DFT results

crystal, system, method, remark, (-1/-2) charge transition level above the a-ZrO2 VBM [eV]
oxygen vacancy near the a-ZrO2/a-Al2O3 interface, 0.1 Å into the a-Al2O3 from interface 1, DFT (r2SCAN), one site in one model; one charge is only metastable; the glass itself may hold the carrier; the same calculation in HSE06 missed its lab check, 4.25